Compound & Symmetry & System & Functional & Remark & Result \\
\hline
S2 Se1 Y3 & P-3m1 & neutral missing Y atom (next to 3 S and 3 Se), 24-site supercell & DFT-PBEsol & - & density of states within about 0.4 eV of the Fermi energy 0.379 states/eV per atom \\
Au1 Ba2 Se1 (100) surface & Cmcm & thickness t = 11.3 Å & vdW-DF3-opt2 & doubtful: it includes the strain energy of another functional's geometry & surface energy per unit area 0.7 J m⁻² \\
Ga1 Nb4 Ni1 & P4/mcc & neutral missing Nb atom, 24-atom cell, μ_i = μ_i(pure element) & DFT-r2SCAN & - & formation enthalpy 3.4 eV \\
Al1 Ga1 Ir1 Zr1 & Cmc2_1 & - & SevenNet-l3i5 (machine-learned potential) & - & highest zone-center phonon frequency of the computed cell 306.3 cm⁻¹; mixing enthalpy with respect to Cmcm ZrIrGa2 and Cmcm ZrIrAl2 -7.110 meV per atom \\
Nb4AlC3 & P63/mmc & Li substituting for Nb (3-fold site), 4.17% Li & BLYP & - & density of states within about 0.4 eV of the Fermi energy 0.299 states/eV per atom \\
Au3InBi2 & Cmcm & - & DFT-PBEsol & - & average volume per atom 24 Å³/atom \\
Mo1 Ni3 (10-10) surface & P6_3/mmc & thickness t = 8.7 Å & DFT-r2SCAN & - & avg. NN distance r_NN 2.431 Å; slab thickness between the outermost nuclei 6.996 Å; minimum nearest-neighbour distance 2.377 Å \\
SrLa2Al2Ge4 & Cm & - & DFT-r2SCAN & - & average volume per atom 24 Å³/atom \\
Ag3MnP2O8 & P-1 & neutral O interstitial, 42-atom cell & DFT-PBEsol & - & theoretical energy separation between the highest filled and lowest empty states 0.081 eV \\
H5 K3 Mn1 & I4/mcm & neutral missing H atom (1-fold site), 36-atom cell, μ_i = μ_i(pure element) & MACE-MPA-0 (machine-learned potential) & not the ground state & formation enthalpy 0.8 eV \\
Ag1 Co1 Hf4 (101) surface & P4/mmm & thickness t = 9.1 Å & DFT-r2SCAN & - & density of states within about 0.2 eV of the Fermi energy 0.849 states/eV per atom; electron spin polarization in an energy window around E_F 3.11 % \\
Hf1 Zn3 Zr2 & P4/mmm & - & AM05 & - & theoretical band gap E_g 0.0 eV \\
Cr5 V4 (110) surface & I4/mmm & thickness t = 18.3 Å & HISS & - & density of states within about 0.2 eV of the Fermi energy 0.600 states/eV per atom \\
YSc4Ir5 & P4/mmm & neutral Sc-on-Y antisite, 40-atom cell, from the pure elements & MS0 & doubtful: it includes the strain energy of another functional's geometry & formation enthalpy -0.5 eV \\
Al2 Mg6 Sr1 & P4/mmm & neutral missing Al atom, 72-site supercell & DFT-HSE06 & - & density of states within about 0.4 eV of the Fermi energy 0.378 states/eV per atom \\
Cr4 Mo1 Nb1 & F-43m & neutral Mo on the Cr site, 24-site supercell & DFT-r2SCAN & - & average outward breathing displacement of the defect's nearest neighbours 0.068 Å; maximum host-atom displacement 0.072 Å \\
Au2 Hf1 In1 & Fm-3m & substitutional Zn impurity at the In site, sublattice concentration 1/8 & DFT-r2SCAN & - & density of states within about 0.4 eV of the Fermi energy 0.267 states/eV per atom \\
Ga1 In4 P4 Sb1 (010) surface & Imm2 & thickness t = 6.3 Å & DFT-HSE06 & - & theoretical minimum vertical band gap 0.842 eV \\
Ge1 Mo1 Ru1 (11-20) surface & P-6m2 & thickness t = 10.5 Å & optPBE-vdW & doubtful: it includes the strain energy of another functional's geometry & surface energy per unit area 2.2 J m⁻² \\
Ba1 Bi1 O6 Sb1 Sr1 & R3 & substitutional La impurity at the Ba site, sublattice concentration 1/4 & DFT (LDA) & doubtful: it includes the strain energy of another functional's geometry & substitution energy -0.2 eV \\
CaCu2GeS4 & I-42m & (100) surface, 14.5 Å film & DFT-HSE06 & - & theoretical minimum vertical band gap 2.375 eV \\
CuMoO4-III & P-1 & Cd substituting for Cu, 1 in 4 & DFT (LDA) & not the ground state & net spin magnetization integrated over the cell 3 μB; maximum atom-resolved spin moment 0.595 μB \\
Fr3FeF6 & Fm-3m & - & r²SCAN+rVV10 & doubtful & electron effective mass m* 6.88 m_e \\
Bi6 Ca1 Sr1 & P4/mmm & neutral missing Ca atom, 32-atom cell, μ_i = μ_i(pure element) & DFT-r2SCAN & doubtful & formation enthalpy 2.1 eV \\
Si2 Sn3 & Imma & - & MS-B86bl & - & density of states within about 0.4 eV of the Fermi energy 0.089 states/eV per atom \\
Al2 As3 In1 & Cmc2_1 & neutral missing As atom (next to 3 Al and 1 In), 36-atom cell, μ_i = μ_i(pure element) & SevenNet-l3i5 (machine-learned potential) & - & formation enthalpy 3.0 eV \\
Ga4 Mg3 Zn1 & P-1 & neutral Zn on the Ga site, 32-site supercell & vdW-DF2 & - & density of states within about 0.4 eV of the Fermi energy 0.355 states/eV per atom \\
Au2 Cs2 S4 Sn1 & Fddd & - & DFT-r2SCAN & - & theoretical largest gap near E_F 2.416 eV; theoretical energy separation between the highest filled and lowest empty states 2.416 eV \\
O2 Si1 & Ibam & substitutional Cd impurity at the Si site (site 2 of 2), x_Cd = 16.7% & DFT (LDA) & - & net spin magnetization integrated over the cell 2 μB; maximum atom-resolved spin moment 0.433 μB \\
Pt1 S1 Se1 & - & substitutional Sb impurity at the Se site (site 2 of 3) in a sheet, sublattice concentration 1/9 & SevenNet-0 (machine-learned potential) & - & substitution energy -0.3 eV \\
Au1 Ca3 Ge2 In3 & P31m & neutral missing Ge atom, 27-atom cell, μ_i = μ_i(pure element) & AM05 & doubtful: it includes the strain energy of another functional's geometry & formation enthalpy 1.3 eV \\
Co3 Ni1 Si2 & Pmn2_1 & substitutional Pd impurity at the Co site (site 2 of 3), sublattice concentration 1/12 & PET-OMat-S (machine-learned potential) & - & substitution energy 0.2 eV \\